DFT results

orthorhombic LaRhO3 by DFT (PBEsol) => B0 195 GPa
Ba13Au14Sb14 in P-3, (2-1-11) surface plane by r2SCAN meta-GGA => γ_surf 0.60 J/m^2
GaSn2Sb in I-42d by r2SCAN+rVV10 => net spin moment 0.00 μ_B/atom
SiS2 in C2/c by r2SCAN meta-GGA => heat of formation -0.73 eV per atom; vs experimental value: SiS2 (Ibam): formation enthalpy = -0.8658 eV/atom (298 K)
NiCo3As4Te4 in R3 by r2SCAN meta-GGA => volume per atom 18.1 A^3/atom
scheelite-type HfSiO4, (001) surface plane by r2SCAN meta-GGA => γ_surf 1.19 J/m^2
Ba3Cu2O in P-6m2 by r2SCAN+rVV10 => heat of formation -0.84 eV per atom
AlVO4 in P-1 by HSE06 hybrid DFT => computed smallest direct gap 4.76 eV
SrSn3O4 in P-62c by HSE06 hybrid DFT => volume per atom 18.2 A^3/atom
Rb2AgVTe4 in Fddd by r2SCAN+rVV10 => G 7 GPa, Young modulus 18 GPa
TaBO4 in I41/amd by DD-r2SCANH with spin-orbit coupling => computed band gap Eg 5.96 eV
Co2NiGe3 in Cmmm, (110) surface plane by r2SCAN meta-GGA => E_vac − EF 4.57 eV
MoGe2 in Pnma by r2SCAN meta-GGA => heat of formation -0.14 eV per atom
Cs5Cu3Sn2S8 in P1 by r2SCAN+rVV10 => net spin moment 0.00 μ_B/atom
CuHgBeAlTe4 in Pc by r2SCAN meta-GGA => net spin moment 0.00 μ_B/atom
TiNbAl2 in Amm2 by r2SCAN meta-GGA => D_calc 4.89 g/cm³, signed distance to the hull of all other phases (positive above) 77 meV/atom, E_coh 4.94 eV per atom, density of states at the Fermi level 0.48 per eV per atom